Computed values

compound & symmetry & system & method & remark & result & observed \\
\hline
ZnAg2Hf2F14 & C2/m & P = 5 GPa & GGA-PBEsol & doubtful & directional harmonic mean hole mass ⟨1/m_h*⟩⁻¹ 2.122 m_0 & - \\
ordered Cs1.5Li1.5As & R-3m & - & LDA (VWN) & - & directional harmonic mean hole mass ⟨1/m_h*⟩⁻¹ 1.801 m_0 & - \\
C8H6Te2 & P21/c & - & rVV10 & - & directional harmonic mean hole mass ⟨1/m_h*⟩⁻¹ 1.044 m_0; polycrystalline shear modulus in the Voigt-Reuss-Hill approximation 5.68 GPa; aggregate Young's modulus Y (VRH) 14.85 GPa; VRH Poisson's ratio 0.308 & - \\
TiMoSnS6 & R3 & - & BEEF-vdW & doubtful: the gap is so narrow that the bands may be inverted & directional harmonic mean hole mass ⟨1/m_h*⟩⁻¹ 0.836 m_0 & - \\
SnCs2Cl2At2 & I4/mmm & P = 0.5 GPa & r²SCAN & - & directional harmonic mean hole mass ⟨1/m_h*⟩⁻¹ 0.300 m_0 & - \\
In2SSe2 & R3m & - & r²SCAN-L & - & directional harmonic mean hole mass ⟨1/m_h*⟩⁻¹ 0.760 m_0 & - \\
HgMg2Zn2SeTe4 & Cm & - & GGA-PBEsol & doubtful: the gap is so narrow that the bands may be inverted & directional harmonic mean hole mass ⟨1/m_h*⟩⁻¹ 0.154 m_0 & - \\
Pb5Se4Te & P-6m2 & - & GGA-PBEsol & - & directional harmonic mean hole mass ⟨1/m_h*⟩⁻¹ 0.286 m_0; relative energy vs. P3m1 ordering -0.510 meV per atom & - \\
ZnPb2S2Se & Cmc21 & (001)-plane biaxial strain: -0.5% & r²SCAN & - & directional harmonic mean hole mass ⟨1/m_h*⟩⁻¹ 0.751 m_0; strain energy E_s 0.339 meV per atom; average of the two in-plane principal stresses (tension taken as positive) -0.350 GPa & - \\
anatase TiO2 & I41/amd & +1.12% shear strain between [001] and [100] & BLYP & - & directional harmonic mean hole mass ⟨1/m_h*⟩⁻¹ 1.521 m_0; strain energy E_s 0.341 meV per atom; shear stress τ 0.536 GPa & unstrained TiO2 (anatase, I41/amd): hole mass = 0.8 m_e (298 K) \\
GeAsSe & Pnna & (001)-plane biaxial strain: +0.75% & r²SCAN+D3(BJ) & doubtful & directional harmonic mean hole mass ⟨1/m_h*⟩⁻¹ 0.710 m_0 & - \\
MgAgAlSe3 & Cm & -2% uniaxial strain along [010] & r²SCAN & - & directional harmonic mean hole mass ⟨1/m_h*⟩⁻¹ 0.924 m_0; strain energy E_s 1.823 meV per atom; uniaxial stress (tension positive) -1.157 GPa & - \\